DFT results

| Formula | Space group | System | Theory | Remark | Result |
|---|---|---|---|---|---|
| Sb-doped 4H-SiC (P6₃mc, 1.56% of C sites substituted, 7.6×10²⁰ cm⁻³) | - | neutral dopant in a periodic supercell, hexagonal site with 4 Si neighbors, undoped r2SCAN lattice parameters, 3m site symmetry, without SOC | LAK on r2SCAN geometries | the same calculation in HSE06 missed its lab check; another form is close in energy, and other methods may prefer it | m*<sub>opt</sub> (undoped host, rigid bands, same electron concentration) 0.433 mₑ; unscreened plasma energy of the undoped host in the rigid-band approximation at the same electron concentration 1.55 eV |
| CO on an unsupported h-BN monolayer | - | molecular adsorbate, areal density 0.74 nm⁻² | rev-vdW-DF2//r2SCAN+rVV10 | not checked against measurements | adsorption energy (negative if bound) -0.11 eV |
| amorphous InGaZnO4 of low density (5.53 g/cm³) | - | Ga atom (bonded to 5 O; to 4 O without the defect; 2.37 Å from the defect) at interstitial H (charge -1; as a hydroxyl; nearest metals Ga at 2.4 Å, Zn at 2.5 Å, Ga at 2.7 Å, In at 2.9 Å and Zn at 3.0 Å) | r²SCAN | such values missed their lab check; a learned potential made the glass; metals trap two of the electrons, and in HSE06 such forms are almost never as stable as charge +1; includes a lasting rearrangement of the glass | C_Q(⁷¹Ga) 15.7 MHz; electric field gradient asymmetry parameter 0.23 |
| HfO2/SiO2 on Si(110) | - | Si dangling bond (backed by three Si, a centre of the Pb family) near the interface, 0.9 Å into the Si from interface 1, the upper (110) face of Si against SiO2 | HSE06 | one site in one model; this method failed its lab check | defect level (+1/0) above E<sub>V</sub> of silicon 0.32 eV; trap depth below the Si conduction band, +1/0 transition 0.81 eV; defect level (+1/0) above E<sub>V</sub> of a-SiO<sub>2</sub> 3.86 eV; conduction band minimum of amorphous SiO<sub>2</sub> minus the (+1/0) charge transition level 3.61 eV; defect level (+1/0) above E<sub>V</sub> of a-HfO<sub>2</sub> 3.17 eV; conduction band minimum of amorphous HfO<sub>2</sub> minus the (+1/0) charge transition level 2.38 eV |
| silicon dangling bond back-bonded to three oxygen atoms near the interface of SiO<sub>2</sub> with Si<sub>0.75</sub>Ge<sub>0.25</sub>(110) coherently strained to Si | - | 4.3 Å into the amorphous SiO2 from interface 2, total charge 0, reaction: Si• + H2O → Si-OH + H | r²SCAN | one path at one site in one model; an end point may not be fully relaxed; not checked against measurements | energy of the initial state with respect to the neutral dangling bond plus free H<sub>2</sub>O -0.13 eV; energy of the transition state with respect to the neutral dangling bond plus free H<sub>2</sub>O 0.02 eV; energy of the reaction-path end point relative to the neutral dangling bond and H<sub>2</sub>O at infinite separation -0.75 eV |
| freestanding rutile-type TiO<sub>2</sub> (P42/mnm) nanosheet with (001) faces and a thickness of 10 cation layers | - | 2×2 slab, coverage of 12 H<sub>2</sub>O per 84 Å² on each face | r2SCAN+rVV10 | not checked against measurements; some molecules are loosely bound and turn easily; sensitive to the arrangement of H | percent change in the distance between cation planes 7 and 8 with respect to the bulk (counting from the side with the higher vacuum level) 3.2 %; percent change in the distance between cation planes 8 and 9 with respect to the bulk (counting from the side with the higher vacuum level) -3.4 %; percent change in the distance between cation planes 9 and 10 with respect to the bulk (counting from the side with the higher vacuum level) 4.6 % |
| wurtzite ZnO with Na on 8.33% of the cation sites and In on 8.33% of the cation sites | - | stress-free, one quasi-random Zn40Na4In4O48 cell | PBEsol | not checked against measurements; the gap is narrow, which makes responses unsure | electromechanical coupling coefficient k_t² 8.8 % |
| amorphous MoO3 with 4.1 OH per nm² (a model of molybdenum's native oxide) | - | reaction O-H* + SiMe3(NMe2) → O-SiMe3* + HNMe2 (SiMe3(NMe2) = (dimethylamino)trimethylsilane), 1.46 nm² cell | ωB97M-V//r2SCAN+rVV10 | not checked against measurements; one patch of a glass that a learned potential made | reaction energy from the separated reactants to the separated products -1.05 eV |
| 4H-silicon carbide | P6<sub>3</sub>mc | interstitial oxygen atom paired with a substitutional boron impurity at the carbon site (O<sub>i</sub>–B<sub>C</sub>), 4H polytype, charge 0, spin 1/2, on the hexagonal site of C, about Cs symmetry, nucleus: Si with 1 O at 1.63 Å and 3 C at 1.85 Å, 2.68 Å from the atom with the most spin | PBEsol on HSE06 geometries | this charge is never the stable one; the isotropic part lacks core polarization | isotropic part of the ²⁹Si hyperfine tensor -59.2 MHz; silicon-29 dipolar hyperfine coupling constant (A∥ − A<sub>iso</sub>)/2 -4.69 MHz |
| adlayer of dmbd on Ru/Si-terminated CsCl-type RuSi(110) | - | 1.7 nm² cell, dmbd: 2,3-dimethylbutadiene | rev-vdW-DF2 | a forced packing, past saturation | work function at an adsorbate density of 2.9 nm⁻² 3.71 eV; average net Bader charge on each adsorbate at 2.9 nm^-2 -0.53 e; work function at an adsorbate density of 4.1 nm⁻² 3.93 eV; average net Bader charge on each adsorbate at 4.1 nm^-2 -0.37 e |
| acac ligand detachment from Ru(acac)3* to give Ru(acac)2* + acac* on Ru(0001) with H preadsorbed at 7.5 × 10¹⁴ atoms/cm² | - | 1.59 nm² cell, acac: acetylacetonate | harmonic transition-state theory on optB88-vdW//rev-vdW-DF2 | the same calculation in rev-vdW-DF2 missed its lab check on clean surfaces' barriers; DFT didn't follow the whole path; may be too fast, as any rise to the separated fragments isn't counted | base-10 logarithm of the forward reaction rate constant in s⁻¹ at 200 °C 9.7; base-10 logarithm of the forward reaction rate constant in s⁻¹ at 300 °C 10.2; base-10 logarithm of the forward reaction rate constant in s⁻¹ at 400 °C 10.6 |
| TaPd<sub>2</sub> | Immm | r2SCAN-optimized geometry with lattice parameters a < b < c | r2SCAN + SOC + Boltzmann transport with a constant relaxation time | the same calculation in r2SCAN missed its lab check on Hall coefficients for a constant mean free path; the mean Hall coefficient's sign depends on the scattering that is assumed; so anisotropic that a polycrystal's value can lie far from the mean | ordinary R<sub>H</sub> (B ∥ a, B → 0, 295 K) 0.648 ×10⁻¹⁰ m³/C; 295 K ordinary Hall coeff. (low field, B along b, − for electrons, + for holes) -0.713 ×10⁻¹⁰ m³/C; normal Hall coefficient at 295 K in a weak magnetic field parallel to c (negative for n-type conduction) 0.863 ×10⁻¹⁰ m³/C; ordinary Hall effect (OHE) coefficient averaged over orientations at 295 K (weak field, negative for electrons) 0.266 ×10⁻¹⁰ m³/C |
| isolated neutral Ca–Cu atom pair | - | lowest state found, referenced to the free atoms | scalar-relativistic ωB97M-V | not checked against measurements | interaction energy at a separation of 1.8 Å 2.146 eV; interaction energy at a separation of 2 Å 0.452 eV; interaction energy at a separation of 2.2 Å -0.474 eV |
| ScCl (scandium monochloride) | R-3m | - | optB88-vdW//rev-vdW-DF2 | not checked against measurements; open d shells are described poorly without a U | Gibbs free energy of formation at 200 °C from solid Sc and Cl<sub>2</sub> gas at 1 bar (harmonic approximation) -1.435 eV/atom; Gibbs free energy of formation at 300 °C from solid Sc and Cl<sub>2</sub> gas at 1 bar (harmonic approximation) -1.396 eV/atom; Gibbs free energy of formation at 400 °C from solid Sc and Cl<sub>2</sub> gas at 1 bar (harmonic approximation) -1.357 eV/atom |
| amorphous InGaO_x (In/Ga = 1/5) | - | O atom (neighbours Ga at 1.89 Å (which has 4 O), Ga at 1.89 Å (4 O), Ga at 1.94 Å (3 O); 3.2 Å from the defect) at an O vacancy holding one H (charge 0; as H on metal; the missing O was bonded to 1 In and 2 Ga; nearest metals Ga at 1.8 Å, Ga at 2.0 Å, In at 2.1 Å, Ga at 3.6 Å and Ga at 3.6 Å) | HSE06 on r2SCAN geometries | a learned potential made the glass; it may ionize in a larger cell; this form is never the stable one in HSE06 | s-channel spin population in the atom's projector augmented-wave sphere 0.011 electrons; n<sub>p</sub>↑ − n<sub>p</sub>↓ within the atomic PAW sphere 0.036 electrons |
| methylated amorphous SiO2 (a model of SiOCH), with 2.8 Si-CH3 and 1.4 OH per nm² | - | reaction Ru(chd)(CO)3 → Ru(chd)(CO)2* + CO (Ru(chd)(CO)3 = tricarbonyl(1,3-cyclohexadiene)ruthenium) at a full inhibitor layer of (dimethylamino)trimethylsilane (bound by SiMe3(NMe2) + H* → SiC3H9* + C2H7N; 0.7 per nm²), 1.45 nm² cell | HSE06-D3(BJ)//r2SCAN+rVV10 | not checked against measurements; one patch of a glass that a learned potential made; the slab may have a lower form | saddle-point energy relative to the isolated reactants 1.04 eV; activation energy E<sub>a</sub> referenced to the adsorbed state 1.73 eV; inhibitor-induced shift in transition-state energy (inhibited minus uninhibited surface, each at its best site) 0.11 eV |
| gaseous Ga(CH2SiMe3)Cl2 | - | name: dichloro(trimethylsilylmethyl)gallium | B2GP-PLYP-D3(BJ)//ωB97X-D3(BJ) | - | VIE 10.13 eV |
| pristine Cu(110) | - | HfCl4 adsorbed, surface cell area 1.08 nm², p = 10 Pa | transition-state theory on rev-vdW-DF2//r2SCAN+rVV10 | this method missed its lab check on desorption | log10(θ) at adsorption-desorption equilibrium for the intact molecule, 250 °C, reactions ignored 0.0 |
| amorphous Al2O3 with 7.2 OH per nm² | - | reacted SiCl2 (turned into Cl2HOSi (with OH from the slab, on Al)), coverage 0.90 per nm² | r2SCAN on r2SCAN+rVV10 geometries | one small patch, and a learned potential made the glass; the surface is metastable, as it has a lower form; other products may be lower | ΔE<sub>vac</sub> (adsorbate-covered minus adsorbate-free surface) 0.51 eV |
| an isolated pair of neutral Ba and Re atoms | - | lowest electronic state found, relative to the separate atoms | scalar-relativistic MP2 | not checked against measurements | interaction energy at a separation of 0.4 Å 8789.7 eV; interaction energy at a separation of 0.8 Å 828.9 eV; interaction energy at a separation of 0.9 Å 512.8 eV; interaction energy at a separation of 1 Å 323.5 eV; interaction energy at a separation of 1.1 Å 205.3 eV |
| bare Mo(110) | - | intact adsorbed iPrOH, coverage 0.89 per nm² | r2SCAN on r2SCAN+rVV10 geometries | - | surface work function in the presence of the adsorbate 3.62 eV |
| the gas-phase reaction WCl5 + Si(OH)(NH2)3 → W(OSi(NH2)3)Cl4 + HCl | - | second reactant: a molecular model of a silanol on nitride; surface modeled: silicon nitride | PW6B95-D3(BJ)//ωB97X-D3(BJ) | not checked against measurements; strong spin-orbit coupling is left out | 298 K reaction enthalpy -62.5 kJ/mol |
| amorphous InGaO_x (In/Ga = 2/1) | - | In atom (bonded to 6 O at 2.09 to 2.49 Å), melt-quench model no. 1, without defects | r2SCAN with semicore states | such values missed their lab check, which had only other elements; a learned potential made the glass | QCC C_Q for In-115 247 MHz |
| lone zirconium adatom on suspended monolayer 1H-MoS<sub>2</sub> with one Mo vacancy and its entire first S coordination shell of six atoms also vacant | - | as-landed position, N<sub>sheet</sub> = 74 with PBC | HSE06+rVV10 on r2SCAN+rVV10 geometries | - | HOMO energy relative to the vacuum level on the atom's side -6.01 eV; lowest unoccupied level relative to vacuum on the atom side -5.43 eV |